crystal, symmetry, system, method, remark, result
zinc-blende SiGe, F-43m, "vanadium interstitial, an ordered alloy, charge +2, spin 3/2, about Td symmetry, nucleus: Ge with 4 Si at 2.39 to 2.40 Å, 4.91 Å from the atom with the most spin, mean of 4 alike", DD-PBE0 on HSE06 geometries, -, Voronoi spin population of the atom 0.019 electrons
diamond cubic Si, Fd-3m, "Zn on Si's site next to interstitial Li, charge 0, spin 1/2, about C1 symmetry, nucleus: Si with 4 Si at 2.36 to 2.37 Å, 5.91 Å from the atom with the most spin", PBEsol on HSE06 geometries, probably depends on the cell's size, Voronoi spin population of the atom 0.026 electrons
germanium (Ge), -, "substitutional W atom, at the measured lattice, charge -1, spin 1/2, about D2d symmetry, nucleus: Ge with 4 Ge at 2.45 Å, 6.17 Å from the atom with the most spin, mean of 4 alike", r²SCAN on HSE06 geometries, -, Voronoi spin population of the atom 0.005 electrons
gallium monoarsenide (GaAs), -, "defect pair of O substituting for As and N substituting for As, charge 0, spin 1/2, about Cs symmetry, nucleus: Ga with 4 As at 2.45 to 2.46 Å, 4.06 Å from the atom with the most spin, mean of 2 alike", r²SCAN on HSE06 geometries, this charge is never the stable one, Voronoi spin population of the atom 0.022 electrons
ferroelectric orthorhombic hafnium(IV) oxide, -, "defect pair of Ta substituting for Hf and Mg substituting for Hf, charge 0, spin 1/2, about C1 symmetry, nucleus: Hf with 7 O at 2.01 to 2.24 Å, 2.24 Å from the atom with the most spin", PBEsol on HSE06 geometries, this charge is never the stable one; the electron may be partly the host's own, Voronoi spin population of the atom -0.010 electrons
4H-SiC, P63mc, "vanadium (V, which isn't a vacancy) on Si's site, 4H polytype, charge 0, spin 1/2, on the quasi-cubic site of Si, about Cs symmetry, nucleus: Si with 4 C at 1.88 to 1.90 Å, 3.13 Å from the atom with the most spin", HSE06 hybrid DFT, -, Voronoi spin population of the atom 0.000 electrons; Np↑ − Np↓ in the atom's PAW sphere -0.001 electrons; d-orbital spin population in the atom's PAW sphere -0.001 electrons
carbon (C), Fd-3m, "divacancy (V2), charge -1, spin 1/2, about Cs symmetry, nucleus: C with 3 C at 1.49 to 1.51 Å, 3.04 Å from the atom with the most spin, mean of 2 alike", r²SCAN on HSE06 geometries, may be spin-contaminated, Voronoi spin population of the atom -0.516 electrons
hafnium zirconate (HfZrO4), Pc, "defect pair of F substituting for O and Al substituting for Hf, polar orthorhombic phase, Hf and Zr in alternate (001) planes, charge -1, spin 1/2, on the O site with 2 Hf and 1 Zr at a mean 2.11 Å, about C1 symmetry, nucleus: Zr with 7 O at 2.04 to 2.30 Å, 3.55 Å from the atom with the most spin", HSE06 hybrid DFT, -, Voronoi spin population of the atom 0.006 electrons; integrated s spin density inside the atomic PAW sphere 0.002 electrons; d-orbital spin population in the atom's PAW sphere 0.005 electrons